Task: estimate the r²SCAN result for ZrIr7 (space group Fm-3m, #225).
Answer: mean density of states in a window of roughly ±0.2 eV centred on E_F 0.700 states/eV per atom, G_Hill 194.1 GPa, polycrystalline Young's modulus (Hill) 487.1 GPa, elastic stiffness coefficient c11 531.0 GPa, elastic stiffness coefficient c12 231.7 GPa and elastic stiffness coefficient c44 230.9 GPa

Task: estimate the MACE-MPA-0 (machine-learned potential) result for MgZnMo2N4 (space group P-3m1, #164).
Answer: ΔH_f -0.45 eV per atom